Task: estimate the PET-OMAD-S (machine-learned potential) result for YScAlN₃ (P3m1, no. 156).
Answer: bulk modulus B 196 GPa

Q: What does LDA give for Fe₃Ge₂ (P6̄m2, no. 187)?
A: The bulk modulus B is 176 GPa.